First-principles data

Crystal, Symmetry, System, Method, Remark, Result
perovskite (BaTiO3)_8 containing 2 substitutional Sn at Ti positions, -, "one quasi-random cell, stress-free, space group Cm, pseudocubic axes a ≤ b ≤ c", PBEsol, "not checked against measurements; the cell is polar, so this may be a frozen ferroelectric's response; includes local shifts around the defects", ionic polarization from formal charges 18.4 μC/cm²
bimolecular surface reaction of CH3CH2OH and N(CH3)2 adsorbates to HN(CH3)2 and CH3CH2O adsorbates on the (110) face of tungsten, -, -, RPBE//rev-vdW-DF2, not checked against measurements, reaction energy (each species adsorbed separately) -0.76 eV
P on the Si site at the (114)[1-10] symmetric tilt grain boundary in C11b MoSi2, -, one solute atom per 0.81 nm², RPBE, not checked against measurements; the fracture surfaces are metastable, Rice-Wang change in the work of separation per solute atom (negative if embrittling) (solute at its most stable site on either fracture surface) -0.44 eV
"HfCp2Cl2 adsorbed on Si0.5Ge0.5(100)-(2×1), with one H on each dimer atom", -, "coverage 0.82 per nm², intact", r2SCAN+rVV10, not checked against measurements; one random arrangement of the alloy, adsorption energy (negative if bound) -0.59 eV
wurtzite AlN with Zn on 4.17% of the cation sites and Si on 4.17% of the cation sites, -, "stress-free, one quasi-random Al44Zn2Si2N48 cell, uniform polarization reversal through the layered hexagonal structure", LDA, the same calculation in r2SCAN+rVV10 missed its lab check; real films switch at far lower fields, intrinsic coercive field from the path's steepest slope (forward) 30.1 MV/cm; intrinsic coercive field from the path's steepest slope (backward) 30.4 MV/cm
single gas-phase pair of neutral Al and Se atoms, -, "lowest electronic state found, head-on collision, by centre-of-mass energy", scalar-relativistic LDA, not checked against measurements, distance of closest approach (at 1 eV) 1.617 Å; distance of closest approach (at 3 eV) 1.559 Å; distance of closest approach (at 10 eV) 1.422 Å; distance of closest approach (at 30 eV) 1.212 Å; distance of closest approach (at 100 eV) 0.925 Å; distance of closest approach (at 1000 eV) 0.4801 Å
an N dangling bond (backed by three Ga) near the interface of Al2O3 on Al0.25Ga0.75N(0001), -, "1.0 Å into the Al0.25Ga0.75N from interface 2, the N face, (000-1), of Al0.25Ga0.75N against Al2O3, total charge +1, reaction: among the atoms of N-H + H on an anion, a step that breaks N-H and O-H and forms N-H and O-H", HISS + transition-state theory with a kT/h prefactor, "one path at one site in one model; a more direct path may be much lower; a higher saddle may be missing; more than one step, with one saddle converged; not checked against measurements", log10 of the zero-point-corrected forward rate per second (at 125 °C) -16.3; log10 of the zero-point-corrected forward rate per second (at 400 °C) -4.2; log10 of the zero-point-corrected reverse rate per second (at 125 °C) -16.3; log10 of the zero-point-corrected reverse rate per second (at 400 °C) -4.2
the reaction Al(Me-amd)(CH3)* → Al(Me-amd)* + CH3* on Al-terminated θ-CuAl2(001), -, "Me-amd: N,N'-dimethylacetamidinate", harmonic transition-state theory on optB88-vdW//rev-vdW-DF2, "the same calculation in rev-vdW-DF2 missed its lab check on barriers; the barrier may be too low, as DFT didn't follow the whole path", "log10 of the forward rate constant in s⁻¹ (200 °C) 1.3; log10 of the forward rate constant in s⁻¹ (300 °C) 3.8; log10 of the forward rate constant in s⁻¹ (400 °C) 5.6; log10 of the backward rate constant in s⁻¹ (300 °C, per site at unit coverages) 6.6"
wurtzite GaN, P63mc, "P on N's site next to P on N's site, in its lowest form at each charge", HSE06, not checked against measurements, "relaxation volume (charge +2, Fermi level at the valence band top) 27.2 Å³; relaxation volume (charge +2, Fermi level at the conduction band bottom) 39.4 Å³; slope of the formation energy with tensile biaxial strain in the (001) plane (charge +2, Fermi level at the valence band top) -412 meV/%; slope of the formation energy with tensile strain under uniaxial stress along [100] (charge +2, Fermi level at the valence band top, minimum over orientations) -224 meV/%; slope of the formation energy with tensile strain under uniaxial stress along [100] (charge +2, Fermi level at the valence band top, maximum over orientations) 29 meV/%"
amorphous Al2O3 with 7.2 OH per nm², -, "reaction [C5H7O2]* + Hf(NMe2)4 → NMe2* + [C5H7O2]Hf(NMe2)3* (Hf(NMe2)4 = tetrakis(dimethylamido)hafnium) at a full inhibitor layer of acetylacetone (enol) (bound by Hacac + OH* → C5H7O2* + H2O; 3.6 per nm²), less one molecule per cell,, 1.11 nm² cell, gas at 10 Pa", transition-state theory on ωB97M-V//r2SCAN+rVV10, "not checked against measurements; an unconfirmed saddle; one patch of a glass that a learned potential made; the product can fall back, so it assumes a further step that takes 1 s; the slab has a lower form; with estimated vibrations", "log10 of the net rate per site in s⁻¹, ignoring competing reactions (150 °C) -25.0; log10 of the net rate per site in s⁻¹, ignoring competing reactions (250 °C) -24.1; log10 of the net rate per site in s⁻¹, ignoring competing reactions (350 °C) -23.5"
"free-standing HfO2 slab (parent phase: polar orthorhombic Pca21, orientation: (011), cation layers: 8)", -, "polar axis c, at -1.5% biaxial strain, bare, faces named by its polarization as cut", one-shot HSE06 on r2SCAN+rVV10 orbitals and geometries, not checked against measurements, energy of the equally strained crystal that it was cut from relative to the bulk monoclinic (P21/c) phase without strain 93.2 meV per cation
4H-SiC, -, "N(i)–N(i) pair, 4H polytype, charge 0, C1 symmetry, atom: the defect's N with the shorter distance to its nearest C, with 1 C and 2 Si as neighbours", r²SCAN, -, "on-site force constant (stiffest axis, with all other atoms held) 71.8 eV/Å²; on-site force constant (middle axis, with all other atoms held) 33.3 eV/Å²; on-site force constant (softest axis, with all other atoms held) 6.02 eV/Å²"
underdense amorphous InGaZnO4 of density 5.24 g/cm³, -, "O atom (neighbours Ga at 1.89 Å (which has 3 O), Zn at 1.97 Å (4 O), In at 2.04 Å (5 O); 3.16 Å from the defect) at an O vacancy (charge +1; the missing O was bonded to 2 Ga and 1 Zn; nearest metals Zn at 1.8 Å, Ga at 1.8 Å, Ga at 2.8 Å, Ga at 3.7 Å and In at 3.9 Å)", LAK on r2SCAN geometries, a learned potential made the glass; this form is never the stable one in HSE06, net s spin on the atom (in its PAW sphere) 0.005 electrons; net p spin on the atom (in its PAW sphere) 0.059 electrons
surface reaction CH3CH2CH2CH2_ads → CH3CH2CH2CH_ads + H_ads on single-crystal Ir(211), -, -, r2SCAN+rVV10//rev-vdW-DF2, not checked against measurements, reaction energy (each species adsorbed separately) -0.58 eV
"HfO2:Tm (Pca2₁, 12.5% cation-site substitution, 3.12% of O sites vacant for charge balance)", -, "stress-free, one quasi-random Hf28Tm4O62 cell, single domain, axis 1 the long one and 3 along the polarization as counted from fluorite", HSE06, not checked against measurements, elastic constant C11 333 GPa; elastic constant C22 392 GPa; elastic constant C33 396 GPa; elastic constant C23 131 GPa; elastic constant C13 103 GPa; elastic constant C12 137 GPa
compacted SiO2 glass, -, one Cl2 molecule, r2SCAN+rVV10, "not checked against measurements; the glass is a bond-switching model; for the intact gas, which may also react with the glass", "solution energy at the lowest site (from the free gas, negative if bound, median over 5 cells) 0.22 eV; solution energy at the lowest site with zero-point energy (from the free gas, negative if bound, median over 5 cells) 0.27 eV"
Mg, "I4/mmm, no. 139", r2SCAN structure, LAK + Boltzmann transport with a constant relaxation time, the same calculation in r2SCAN missed its lab check on Hall coefficients for a constant mean free path; in the main functional it relaxed into a higher symmetry; the lattice has imaginary phonons at 295 K in one or more functionals, ordinary weak-field Hall coefficient at 295 K (negative if electron-like) (field along a) -0.487 ×10⁻¹⁰ m³/C; ordinary weak-field Hall coefficient at 295 K (negative if electron-like) (field along c) -0.488 ×10⁻¹⁰ m³/C; ordinary weak-field Hall coefficient at 295 K (negative if electron-like) (averaged over directions) -0.487 ×10⁻¹⁰ m³/C
"free-standing ZrO2 slab (parent phase: polar orthorhombic Pca21, orientation: (101), cation layers: 8)", -, "polar axis c, at -3% biaxial strain, with 1 × (OH⁻ added on the positive face and H⁺ added on the negative face) per 35 Å² cell", one-shot HSE06 on r2SCAN+rVV10 orbitals and geometries, not checked against measurements; sensitive to the arrangement of H; the k-mesh can miss a band edge, ionisation energy (polarization's positive face) 6.80 eV; ionisation energy (polarization's negative face) 6.87 eV; electron affinity (polarization's positive face) 1.75 eV; electron affinity (polarization's negative face) 1.83 eV; computed band gap (counting any surface states) 5.0 eV
5-fold site on the GaF3(01-12) surface, -, "reaction GaCl* + F* + HCl(g) → GaCl2* + HF(g) at a top Ga atom (originally bonded to 5 F), 2.01 nm² cell", rev-vdW-DF2//r2SCAN+rVV10, not checked against measurements; a state may be metastable, reaction energy of the ligand's uptake 0.21 eV
monoclinic Ga2O3, -, "C(O)–Li(i) pair, in its lowest form at each charge", HSE06, not checked against measurements, "lowest principal value of the elastic dipole (positive if it expands the crystal) (charge -1, Fermi level at the valence band top) 12.1 eV; middle principal value of the elastic dipole (positive if it expands the crystal) (charge -1, Fermi level at the valence band top) 12.6 eV; highest principal value of the elastic dipole (positive if it expands the crystal) (charge -1, Fermi level at the valence band top) 22.1 eV"
aqueous cleavage of the Si-H bond of Si(OSiH3)3-H (a cluster model of silicon's native oxide) by water (helped by ethylenediamine), -, "3 further explicit waters, etchant at 1 mol/L, associative path", r2SCAN-D4/SMD//B3LYP-D4, this method missed its lab check, "Gibbs energy of the reactant complex relative to the separated reactants (25 °C) 30.0 kJ/mol; Gibbs energy of the first transition state relative to the separated reactants (Si-O forms and H transfer, 25 °C) 45.4 kJ/mol; Gibbs energy of the intermediate relative to the separated reactants (adduct, 25 °C) 22.7 kJ/mol; Gibbs energy of the second transition state relative to the separated reactants (Si-H breaks and 2 H transfers, 25 °C) 44.6 kJ/mol; Gibbs energy of the product complex relative to the separated reactants (25 °C) -85.3 kJ/mol"
Cl_O defect in a-In-Ga-Zn-O with a cation ratio of In:Ga:Zn = 1:3:6, -, "charge -1, as a chloride ion, with two electrons trapped near it, with Cl bonded to Zn at 2.43 Å, Ga at 2.57 Å, Zn at 2.67 Å", r²SCAN, "a learned potential made the glass; the ion has left its site, so it's more like an interstitial near a neutral vacancy", "highest harmonic wavenumber of the defect's atoms, with the host held 240 cm-1; Bader charge of that Cl -0.70 e"
AlP, F-43m, "twin lamella three spacings thick on (111), both faces together", PBEsol on r2SCAN geometries, not checked against measurements, fault energy 6.4 mJ/m²
VSi2, "P6_222, no. 180", "vacancies created by randomly removing Si atoms, 3.2 per 100 lattice sites, or 5% of the Si sites, atoms at rest, averaged over directions", LDA + Kubo-Greenwood on PBEsol geometries, "not checked against measurements; the host has few or slow carriers, so it may be off severalfold", residual resistivity 127 μΩ cm; residual resistivity per defect concentration 40 μΩ cm per % of sites